[HSE06 hybrid DFT] NiV₂S₄(001) slab (C2/m), film thickness 15.6 Å: density of states within about 0.2 eV of the Fermi energy = 0.412 states/eV per atom